Calculated properties

[r²SCAN+U+rVV10 shifted to the HSE06 gap] Mn(OH)Br [C2/m]: principal index of refraction at λ = 589 nm with vibration direction 25° from c = 1.88, RI at 589 nm (vibration direction 45° from a) = 1.90, refractive index at 589 nm nearly normal to the ac plane = 1.91
[r²SCAN+rVV10 shifted to the HSE06 gap] L-antimony(III) oxyfluoride: refractive index for 589 nm light polarised parallel to the a-axis = 1.94, RI at 589 nm (along b) = 2.17, refractive index along the c axis at 589 nm = 1.94
[r²SCAN+rVV10 shifted to the HSE06 gap] tetragonal Cs2RbSn2Br7 [I4/mmm]: index of refraction at 589 nm for light polarized perpendicular to the c-axis = 2.56, refractive index along the c axis at 589 nm = 2.32
[r²SCAN+rVV10 shifted to the HSE06 gap] rhombohedral KCd4SbP2 [R-3m]: index of refraction at 589 nm for light polarized perpendicular to the c-axis = 3.82, refractive index along the c axis at 589 nm = 3.99
[r²SCAN shifted to the HSE06 gap] monoclinic Ag2ZnF5 [Cc]: RI at 589 nm (vibration direction 4° from a) = 1.27, RI at 589 nm (along b) = 1.54, principal refractive index at 589 nm (axis nearly normal to the ab plane) = 1.87
[r²SCAN+rVV10 shifted to the HSE06 gap] triclinic C9H6EuN3O7 [P-1]: RI at 589 nm (vibration direction 15° from a) = 1.85, principal index of refraction at λ = 589 nm with vibration direction 33° from c = 2.35, real part of the refractive index at 589 nm with the electric field 32° off the b axis = 1.99
[r²SCAN shifted to the HSE06 gap] triclinic NaBeBO3 [P-1]: principal index of refraction at λ = 589 nm with vibration direction 25° from c = 1.52, RI at 589 nm (vibration direction 30° from a) = 1.58, real part of the refractive index at 589 nm with the electric field 38° off the b axis = 1.58
[r²SCAN+rVV10 shifted to the HSE06 gap] rhombohedral KTlSr2Br6 [R3]: index of refraction at 589 nm for light polarized perpendicular to the c-axis = 1.80, refractive index along the c axis at 589 nm = 1.78
[r²SCAN+rVV10 shifted to the HSE06 gap] triclinic C32H34Cl4O6W2 [P-1]: n(589 nm) nearly ⊥ bc = 1.82, principal index of refraction at λ = 589 nm with vibration direction 43° from c = 1.92, real part of the refractive index at 589 nm with the electric field 41° off the b axis = 2.24
[r²SCAN+rVV10 shifted to the HSE06 gap] monoclinic In2P2S6 [Pc]: RI at 589 nm (vibration direction 15° from a) = 2.56, RI at 589 nm (along b) = 2.88, principal index of refraction at λ = 589 nm with vibration direction 49° from c = 2.89
[r²SCAN shifted to the HSE06 gap] trigonal TbYCu2O4 [P-3m1]: index of refraction at 589 nm for light polarized perpendicular to the c-axis = 2.20, refractive index along the c axis at 589 nm = 2.02
[r²SCAN shifted to the HSE06 gap + spin-orbit coupling] monoclinic Bi2SnS4 [C2/m]: n(589 nm) nearly ⊥ bc = 3.63, RI at 589 nm (along b) = 4.10, principal index of refraction at λ = 589 nm with vibration direction 8° from c = 4.21
[r²SCAN shifted to the HSE06 gap] monoclinic Na3LaEr2S6 [C2/m]: RI (λ = 589 nm, ⊥ ab plane) = 2.21, refractive index for 589 nm light polarised parallel to the a-axis = 2.35, RI at 589 nm (along b) = 2.36
[r²SCAN+rVV10 shifted to the HSE06 gap] orthorhombic C16H16CaO5S [Cmc21]: refractive index for 589 nm light polarised parallel to the a-axis = 1.72, RI at 589 nm (along b) = 1.77, refractive index along the c axis at 589 nm = 1.71
[r²SCAN shifted to the HSE06 gap] CdSnF6 [R-3]: index of refraction at 589 nm for light polarized perpendicular to the c-axis = 1.47, refractive index along the c axis at 589 nm = 1.48
[r²SCAN shifted to the HSE06 gap] tetragonal Na2SrNpF8 [I-4m2]: index of refraction at 589 nm for light polarized perpendicular to the c-axis = 1.48, refractive index along the c axis at 589 nm = 1.49